{"compound": "bare Ru(0001)", "system": "tricarbonyl(1,3-cyclohexadiene)ruthenium adsorbed on a full inhibitor layer of aniline (bound by aniline → C6H6N* + ½ H2; 1.9 per nm²), less one molecule per cell,, 1.57 nm² cell", "method": "r²SCAN+rVV10", "minimum C(molecule)–Ru(surface) distance [Å]": 2.01, "z-position of the precursor Ru relative to the top heavy atom of the undisturbed layer [Å]": 0.1, "q_Bader of the adsorbed molecule [e]": -1.70}